DFT results

With harmonic transition-state theory on RPBE//rev-vdW-DF2, we obtain for the reaction Ti(N(CH3)2)3(Cp)* → Ti(N(CH3)2)2(Cp)* + N(CH3)2* on Si-terminated C54-TiSi2(111) precovered with 13.2 H per nm² (periodic surface cell of 1.82 square nanometres) (remark: the surface itself rearranges; the layer rearranges into a lower form than its reference; counts from the reactant's rearranged layer; the top may be too high, as its layer is in a higher form than the reactant's; the search may have missed a lower arrangement of the layer; may include a further rebuilding of the surface; may be too fast, as any rise to the separated fragments isn't counted; the reactant is unbound in this method, so this means little) a log10 of the forward rate coefficient in s⁻¹ at 200 °C of -4.7, a log10 of the forward rate coefficient in s⁻¹ at 300 °C of -1.9 and a log10 of the forward rate coefficient in s⁻¹ at 400 °C of 0.0.
Calculations on the reaction Zr(CH3O)(MeCp)(CH3)* → Zr(MeCp)(CH3)* + CH3O* on Al-terminated D023-ZrAl3(110) with RPBE//rev-vdW-DF2 yield a barrier height from the adsorbed reactant to the transition state of 0.66 eV.